Simulation summary

Rb2SrMgSb2 (space group P-4m2); DFT (PBEsol); lowest zone-center optical phonon frequency (negative if imaginary) 52.09 1/cm
SnGeS4 (space group I-4), under biaxial strain of +3% in the (100) plane; r2SCAN meta-GGA; atomic volume 27.6 Å³ per atom
Hf2GeS4Se2 (space group Cm), uniaxial strain ∥ [010]: -0.5%; HSE06+D3(BJ); theoretical minimum direct band gap 1.203 eV; energy difference ΔE with respect to the unstrained lattice 0.233 meV/atom; uniaxial stress σ (positive in tension) -0.696 GPa
TiNb5 (space group C2/m); WC; density of electronic states g(E) within roughly 0.2 eV on either side of the Fermi level 1.562 states/eV per atom
Ag2ZnSiS2Te2 (space group Fmm2); r2SCAN meta-GGA; unit-cell parameter a 7.855 angstrom; length of lattice vector b 8.345 angstrom; c lattice constant 12.30 angstrom; density 5.178 g/cm3; mean nearest-neighbor separation 2.385 angstrom; average distance from Te to its 4 nearest neighbors 2.682 angstrom
Mg2PtZn (space group P63/mmc); DFT (PBEsol); atomic volume 17.5 Å³ per atom
Sc4Te3SeS3 (space group C2); r2SCAN meta-GGA; atomic volume 24.3 Å³ per atom
MgAcSiBr (space group R-3m), constrained to the MgAcGeBr lattice; HSE06+D3(BJ); theoretical minimum direct band gap 1.510 eV
CuAl3 (space group P4/nmm); r²SCAN-L; density of electronic states g(E) within roughly 0.2 eV on either side of the Fermi level 0.331 states/eV per atom
CH4 (space group I-43m), P = 2 GPa; PET-OMat-S+D3(BJ) (machine-learned potential); lowest zone-center optical phonon frequency (negative if imaginary) 234.3 1/cm
Nb2MoPt (space group Fm-3m); HSE06 hybrid DFT (remark: without LO-TO splitting); maximum zone-center phonon frequency (no LO-TO splitting) 217 1/cm
Ba2CaS3 (space group P-3m1); r²SCAN0; theoretical minimum direct band gap 4.334 eV
KTlS2 (space group P-6m2), constrained to the RbTlS2 lattice; PBEsol+D3(BJ); theoretical minimum direct band gap 1.783 eV
BaV2O6 (space group C2/m); HSE06 hybrid DFT; formation enthalpy -2.67 eV atom⁻¹; vs experiment: BaV2O6 (C222): formation enthalpy = -2282 kJ/mol (298 K)
CsSnH2Br (space group Cm); SOGGA; formation enthalpy -0.50 eV atom⁻¹
Ga5P2As2Sb (space group Imm2); r2SCAN meta-GGA (remark: doubtful: two programs disagree under PBEsol); c lattice constant 28.33 angstrom